DFT results

zincblende Si0.5Ge0.5 [F-43m, No. 216], boron–hydrogen defect pair (B_Ge–H_i), an ordered alloy, charge -1, spin 1/2, about C3v symmetry, nucleus: Si with 4 Ge at 2.40 Å, 8.09 Å from the atom with the most spin, mean of 3 alike; DD-PBE0 on HSE06 geometries (remark: this charge is never the stable one; probably depends on the cell's size; the isotropic part lacks core polarization); isotropic hyperfine constant a(²⁹Si): -18.7 MHz; anisotropic HF interaction constant b for ²⁹Si (defined by A∥ = a + 2b): -0.67 MHz